Task: estimate the PBEsol result for Si: the Si(001) surface with 1 P and 2 H added, and 2 Si removed, structure 18ebb6.
Answer: ΔE vs. initial structure 0.30 eV